r2SCAN+U+rVV10 run on ordered Rb0.5K0.5VBr4 (space group R-3) finished: ab-plane hole mass = 13 m_0, hole effective mass along c = 6.5 m_0
r2SCAN+rVV10 run on ClI2Y2 (space group C2/m) finished: mh* along b = 7.2 m_0, a-axis hole effective mass = 9.5 m_0, hole effective mass perpendicular to the ab plane = 30 m_0
r2SCAN+rVV10 run on C10H8F3NO3S (space group P2_1) finished: mh* along [10−1] = 9.7 m_0, mh* along b = 13 m_0, effective hole mass 6° away from the [101] direction = 20 m_0
r2SCAN+rVV10 run on FrK5I6 (space group C2/m) finished: mh* along [101] = 2.0 m_0, mh* along b = 2.9 m_0, mh* along [10−1] = 3.6 m_0
r2SCAN+rVV10 run on Ac2K3S6Y (space group C2/m) finished: mh* along b = 1.6 m_0, a-axis hole effective mass = 1.6 m_0, hole effective mass perpendicular to the ab plane = 4.2 m_0
r2SCAN meta-GGA run on olivine-type Ca2GeO4 finished: mh* along b = 2.3 m_0, hole effective mass along c = 8.0 m_0, a-axis hole effective mass = 30 m_0
r2SCAN+U run on FeGe2MgO6 (space group P2_1/c) finished: hole effective mass along c = 16 m_0
r2SCAN+U run on K2Fe(AsO4)2 (space group P-3) finished: hole effective mass along c = 34 m_0